Computed values

Q: What does r2SCAN+D3(BJ) give for W2Nb2O11 (space group R-3m)?
A: The heat of formation is -2.5 eV per atom.

Task: estimate the r2SCAN+SOC result for SnAuYCa (space group F-43m) (remark: doubtful: it includes the strain energy of another functional's geometry).
Answer: heat of formation -0.8 eV per atom

Q: What does rVV10 give for a sheet of CoSb2F12 (space group P-1) (1 layer)?
A: The heat of formation is -2.2 eV per atom.

Q: What does PBEsol give for Sn2AsTe (space group R3m)?
A: The heat of formation is -0.1 eV per atom.

Q: What does PBEsol give for BiAuCa2 (space group Fm-3m)?
A: The heat of formation is -0.8 eV per atom.

Q: What does PET-OMAD-S (machine-learned potential) give for ZrTi2Si2 (space group P4/mbm)?
A: The heat of formation is -0.8 eV per atom.

Q: What does r2SCAN+rVV10 give for Cr23C6 (space group Fm-3m)?
A: The heat of formation is 0.1 eV per atom.
Experiment gives Cr23C6 (Fm-3m) a formation enthalpy of -364.84 kJ/mol.

Task: estimate the r2SCAN+rVV10 result for HfFeGe (space group P4/nmm).
Answer: heat of formation -0.4 eV per atom

Q: What does PET-OMat-S (machine-learned potential) give for InZrSeS (space group R3m)?
A: The heat of formation is -1.1 eV per atom.

Task: estimate the HSE06 result for BiVLu2O8 (space group I-4).
Answer: heat of formation -2.5 eV per atom

Q: What does r2SCAN+SOC give for LaYAgZn (space group P4mm) (remark: doubtful: it includes the strain energy of another functional's geometry)?
A: The heat of formation is -0.3 eV per atom.

Q: What does r²SCAN give for Zn3Pt5 (space group Cmmm)?
A: The heat of formation is -0.5 eV per atom.

Q: What does rVV10 give for silver(I) selenide (space group Pnma) (remark: doubtful: it includes the strain energy of another functional's geometry)?
A: The heat of formation is 0.0 eV per atom.
Measurements on Ag2Se (P212121) find a formation enthalpy of -9 kcal/mol (298 K).

Q: What does r²SCAN give for Sn4ZnRh2 (space group R-3m)?
A: The heat of formation is -0.3 eV per atom.

Task: estimate the PET-OMat-S (machine-learned potential) result for Sn2V (space group P6222).
Answer: heat of formation 0.2 eV per atom

Task: estimate the OFR2 result for Al3Rh2Ir (space group P4/mmm) (remark: doubtful: it includes the strain energy of another functional's geometry).
Answer: heat of formation -1.0 eV per atom

Task: estimate the PBEsol result for GaPtZr4 (space group I422).
Answer: heat of formation -0.6 eV per atom

Q: What does WC give for A15 W3Si?
A: The heat of formation is -0.1 eV per atom.

Q: What does PET-OMat-S (machine-learned potential) give for ZnCuScMg (space group F-43m)?
A: The heat of formation is -0.3 eV per atom.